Calculated properties

Q: What does DFT (r2SCAN) give for potassium closo-dodecaborate in Fm-3 (at 300 K)?
A: The lattice thermal conductivity is 0.72 W/(m·K), the phonon thermal conductivity of the isotopically pure crystal is 0.75 W/(m·K), the phonon thermal conductivity κph in grains of size 100 nm is 0.67 W/(m·K) and the lattice thermal diffusivity (D_lat) is 0.52 mm²/s.